Calculated properties

C2/m As2Te3(201)/R-3m RbErO2(10-14) stack by r2SCAN+rVV10 → work of separation 0.332 J/m², shortest distance across 2.26 Å, interface dipole 1.38 eV
P42/m PdS(001)/Fm-3m GeTe(100) stack by r2SCAN+rVV10 → work of separation 1.24 J/m², shortest distance across 2.34 Å, interface dipole 0.576 eV